Computed values

Crystal	System	Method	Remark	Energy change on moving In from the film's middle to the site, negative if favorable [eV per In]
freestanding rutile-type TiO$_2$ (P42/mnm) nanosheet with (110) faces and a thickness of 6 cation layers	2×1 cell, bare, doped with 2 In for Ti and 1 O vacancy per 38 Å² cell, dopants in the second cation layer	r2SCAN+rVV10	this method missed its lab check	-0.161